First-principles data

At the r2SCAN+rVV10 level, a surface Cu atom (bonded to 8 Cu, and to C of the adsorbate; 0.1 Å above the adsorbate-free surface's top heavy atom; one of 2 alike) beside the adsorbed product of the step ZnEt2 → ZnEt* + Et* on clean Cu(100) surface (at a coverage of 0.99/nm²) (remark: the product may have lower forms) shows a shortest Cu–Cu bond of 2.44 Å, a max. Cu-Cu bond distance of 2.56 Å and a copper–carbon bond distance to the adsorbate of 2.14 Å.